DFT results

Calculations on the complex formed by an O self-interstitial and an O self-interstitial in low quartz (SiO₂) (charge +1, spin 1/2, about C2 symmetry, nucleus: Si with 4 O at 1.60 to 1.62 Å, 3.59 Å from the atom with the most spin, mean of 2 alike) with PBEsol on HSE06 geometries yield a net spin on the atom (in its Voronoi cell) of 0.000 electrons.
Calculations on Zn on Si's site next to interstitial Cu in diamond cubic Si in Fd-3m (charge 0, spin 1/2, about Cs symmetry, nucleus: Si with 4 Si at 2.35 to 2.36 Å, 3.86 Å from the atom with the most spin, mean of 2 alike) with PBEsol on HSE06 geometries yield a net spin on the atom (in its Voronoi cell) of 0.021 electrons.
Calculations on the complex formed by a missing Si atom and Si-site Ti in 4H-SiC (4H polytype, charge -2, spin 1, on the hexagonal site of Si and the quasi-cubic site of Si, about Cs symmetry, nucleus: C with 3 Si at 1.84 Å, 3.33 Å from the atom with the most spin) with r²SCAN on HSE06 geometries yield a net spin on the atom (in its Voronoi cell) of 0.526 electrons.
With DD-PBE0 on HSE06 geometries, we obtain for a missing O atom in polar orthorhombic HfO₂ in Pca2₁ (charge +1, spin 1/2, on the O site with 3 Hf at a mean 2.10 Å, about C1 symmetry, nucleus: Hf with 6 O at 2.03 to 2.18 Å, 3.9 Å from the atom with the most spin) (remark: the electron may be partly the host's own) a net spin on the atom (in its Voronoi cell) of 0.183 electrons.
Calculations on N-site P in β-Si₃N₄ in P6₃/m (charge -1, spin 1/2, on the N site with 3 Si at a mean 1.74 Å, about C1 symmetry, nucleus: Si with 4 N at 1.70 to 1.74 Å, 3.19 Å from the atom with the most spin) with DD-PBE0 on HSE06 geometries (remark: this charge is never the stable one) yield a net spin on the atom (in its Voronoi cell) of 0.034 electrons.
Calculations on N on O's site in HfSiO4 in I41/amd (charge +2, spin 1/2, about C1 symmetry, nucleus: Hf with 7 O at 2.01 to 2.46 Å and 1 N at 2.19 Å, 2.19 Å from the atom with the most spin) with PBEsol on HSE06 geometries (remark: a lower, rearranged state exists) yield a net spin on the atom (in its Voronoi cell) of -0.006 electrons.